Simulation summary

Within GGA-PBEsol, Ga₂V₃TaC₂ in P3m1 is found to have a minimum optical phonon frequency ω_min at the Γ point (imaginary modes negative) of 87.20 cm-1, a basal-plane resistivity due to electron-phonon scattering at 300 K of 17.78 μΩ cm, a 300 K lattice-scattering resistivity along c of 45.59 μΩ cm, a λ of 0.307 and an electron mean free path at 300 K of 6.009 nm.
Cu2In3 in P-3m1 was studied in r²SCAN, where its minimum optical phonon frequency ω_min at the Γ point (imaginary modes negative) equals 66.08 cm-1.
Cu₂AgIr in P4/mmm was studied in HSE, where its minimum optical phonon frequency ω_min at the Γ point (imaginary modes negative) equals 80.88 cm-1.
Al₇As₂Sb₅ in R3m ([112̄0] axis strained uniaxially by -2%) was studied in PET-OMAD-S (machine-learned potential), where its minimum optical phonon frequency ω_min at the Γ point (imaginary modes negative) equals 30.50 cm-1.